Computed values

adsorbate-free Si(001)-(2×1), reaction Si4H10(g) → Si2H5* + Si2H5* (dissociative adsorption; the two halves go to the two atoms of one dimer) at whichever two nearby dimer atoms give the lowest path (bare Si and bare Si), 2.36 nm² slab cell by r²SCAN+rVV10 (remark: this method missed its lab check on barriers) -> activation barrier (from the adsorbed state) 0.40 eV, transition-state energy (relative to the separated reactants) -0.58 eV, reverse barrier 2.31 eV, overall barrier (largest rise from any state to a later one) 0.40 eV
m-HfO2, O vacancy complexed with C incorporated on the O sublattice (V_{O}–C_{O}), at O sites with 4 Hf neighbors (average 2.20 Å) and 3 Hf neighbors (average 2.08 Å), spin moment 0 μB in the +2 charge state and 1 μB in the +1 charge state, with the +2 charge state in a metastable structure by HSE (remark: one charge is never the lowest (negative U); a lower electronic state was found; the carrier changes its orbital on the way; one vibration describes it poorly; the host also self-traps holes; such barriers missed their lab check, and real ones can be far lower) -> classical capture barrier from the configuration-coordinate curves (hole capture at charge +1) 0.07 eV
monoclinic (P21/c) HfO2 with Sc on 6.25% of the cation sites and compensating vacancies on 1.56% of the O sites, clamped to the polar phase's (111) plane at +2% biaxial strain, in its own lowest orientation, one quasi-random Hf30Sc2O63 cell by LDA (remark: not checked against measurements) -> energy relative to the polar Pca21 film -14.2 meV per formula unit
clean Au(111), ordered monolayer of the carboxylic acid C12H24O2 (R-COOH → RCOO* + ½ H2, R = undecyl), 4.58 × 10¹⁴ molecules/cm², 1 per cell by rev-vdW-DF2 (remark: this kind of calculation missed its lab check; such tilts were far too large; without the herringbone reconstruction) -> tilt of the tails from the surface normal 37 degrees
clean Ru(0001), ordered monolayer of the carboxylic acid C7H5F9O2 (R-COOH → RCOO* + ½ H2, R = 1H,1H,2H,2H-perfluorohexyl) by r²SCAN+rVV10 on rev-vdW-DF2 geometries (remark: this kind of calculation missed its lab check) -> packing density with the lowest energy per molecule (out of 2.27, 2.65 and 3.17) 3.17 molecules/nm²
Cu(CH3C(CH2)CH3) adsorbed on Al/Cu-terminated θ-CuAl2(101) by rev-vdW-DF2 -> shortest bond from adsorbate Cu to surface Al 2.49 Å, shortest bond from adsorbate Cu to surface Cu 2.59 Å, Cu-C bond length within the adsorbate 2.22 Å, longest C-C bond length within the adsorbate 1.50 Å
amorphous indium-gallium oxide (1:2 In:Ga), O atom (bonded to 3 In and 1 Ga; to 2 In and 1 Ga without the defect; 2.49 Å from the defect) at interstitial H (charge -1; as H on metal; nearest metals Ga at 1.7 Å, In at 2.1 Å, Ga at 2.5 Å, Ga at 3.1 Å and Ga at 3.4 Å) by r²SCAN (remark: not checked against measurements; a learned potential made the glass; usually not the lowest form at this charge; without the cell's charged background, about 0.2 eV higher per unit of positive charge; with the core hole its sign may differ) -> initial-state O 1s binding-energy shift (relative to its element's mean in the defect-free film) -0.18 eV, initial-state O 1s binding-energy shift (relative to the same atom without the defect) -0.13 eV
amorphous Ga-Zn oxide (Ga:Zn = 1:5), Zn atom (bonded to 4 O; 3.93 Å from the defect) at an O vacancy holding two H (charge 0; as two H on metals; the missing O was bonded to 4 Zn; nearest metals Zn at 1.6 Å, Zn at 2.1 Å, Zn at 2.1 Å, Zn at 2.7 Å and Zn at 3.5 Å) by r²SCAN (remark: not checked against measurements; a learned potential made the glass; includes a lasting rearrangement of the glass; with the core hole its sign may differ) -> initial-state Zn 1s binding-energy shift (relative to its element's mean in the defect-free film) 0.12 eV, initial-state Zn 1s binding-energy shift (relative to the same atom without the defect) 0.24 eV
cubic NiAl (Pm-3m, no. 221), vacancy-mediated Ca diffusion, substituting for Al, as a complex with a vacant Al site by r²SCAN -> Bader charge of Ca (at the transition state) 1.17 e, magnetic moment of Ca (at the transition state) 0 μB, relaxation volume (at the transition state) 12.3 Å³, shortest Ca-Ni distance (at the transition state) 2.57 Å, shortest Ca-Al distance (at the transition state) 2.91 Å
amorphous indium-zinc oxide (5:1 In:Zn), O atom (bonded to 3 In and 1 Zn; 3.92 Å from the defect) at two interstitial H from a split H2 (charge 0; as one H on metal and a hydroxyl; the metals nearest to either H are In at 1.8 Å, Zn at 2.3 Å, Zn at 2.4 Å, In at 2.8 Å and In at 2.8 Å) by HSE06 on r²SCAN geometries (remark: such values missed their lab check; a learned potential made the glass) -> quadrupole coupling C_Q of ¹⁷O -2.19 MHz
zircon-type ZrSiO4, O vacancy complexed with P incorporated on the Si sublattice (V_{O}–P_{Si}), charge 0, spin 1/2, about Cs symmetry, nucleus: O with 1 Si at 1.63 Å and 2 Zr at 2.12 to 2.28 Å, 5.77 Å from the atom with the most spin by HSE -> net p spin on the atom (in its PAW sphere) 0.002 electrons
surface reaction CH2CHCCCHCHC(ads) + O(ads) → CHCHCCCHCHC(ads) + OH(ads) on Ir(100) by r²SCAN+rVV10//rev-vdW-DF2 (remark: the same calculation in rev-vdW-DF2 missed its lab check) -> activation barrier from the separately adsorbed reactants 1.16 eV
amorphous indium-zinc oxide (1:2 In:Zn), O atom (bonded to 4 Zn; 3.32 Å from the defect) at interstitial H (charge -1; as a hydroxyl; nearest metals Zn at 2.3 Å, Zn at 2.4 Å, In at 2.8 Å, Zn at 3.0 Å and In at 3.0 Å) by HSE06 on r²SCAN geometries (remark: such values missed their lab check; a learned potential made the glass; it may ionize in a larger cell; metals trap two of the electrons, and in HSE06 such forms are almost never as stable as charge +1) -> quadrupole coupling C_Q of ¹⁷O 2.57 MHz
an extra Ag atom in amorphous silicon oxycarbide with 9% C and no H, charge +1, mean over cells by r²SCAN+rVV10 on r²SCAN geometries (remark: not checked against measurements; the glass is a bond-switching model) -> barrier to migrate 10 Å from its lowest site 0.81 eV
aqueous-phase oxidation of In(OH)2(H2O)-SbH2 (a model cluster for InSb) with Br2 at the In-Sb bond, microsolvated by 3 additional H2O, c(etchant) = 1 mol/L, oxidation in multiple steps by LC-ωPBE-D3(BJ)/SMD//B3LYP-D4 (remark: this method missed its lab check; no saddle was found, so a constrained structure stands in for it; includes the metal's uptake of water; the metal may hold too few waters) -> Gibbs energy of the first transition state relative to the separated reactants (Sb-Br forms and Br-Br breaks, 25 °C) 8.7 kJ/mol
the aqueous cleavage of the Zr-O bond of Zr(OSiH3)2(OH)-OSiH3 (a cluster model of a silicate of Zr) by F⁻, 3 further explicit waters, etchant at 1 mol/L, an alternative to the lowest path found, a path on which the metal first binds the new group by PBE0-D3(BJ)/SMD//B3LYP-D4 (remark: this method missed its lab check; the metal has fewer neighbors than in many solids, so may react far more easily than its film; the metal may hold too few waters; ωB97M-V's barriers on metals are below measured ones; forms with a further bridge, which can be much lower, were left out) -> Gibbs energy barrier at 25 °C (largest rise from the reactants or any minimum reached first) 79.7 kJ/mol